Computed values

With rev-vdW-DF2, we obtain for Hf(N(CH3)2)4(NH) adsorbed on Hf/N-terminated HfN(100) (remark: the program warned about an electronic state) a shortest Hf-N distance (adsorbate Hf, surface N) of 2.33 Å, a shortest bond from adsorbate Hf to surface Hf of 3.27 Å, a shortest N-Hf distance (adsorbate N, surface Hf) of 2.09 Å, a largest Hf-N bond length inside the adsorbate of 2.55 Å and a largest C-N bond length inside the adsorbate of 1.47 Å.
Calculations on HfBr4 adsorbed on TiN(111) with a full monolayer of NH at the next N lattice sites (coverage 1.08 × 10¹⁴ cm⁻², molecular state) with r²SCAN+rVV10 (remark: an idealized termination) yield a shortest adsorbate–surface Hf–N distance of 2.26 Å, a length of the shortest N-H···Br H-bond, measured from the surface H atom to the acceptor of 2.14 Å and a largest change in Br–Hf bond distance upon adsorption of 0.277 Å.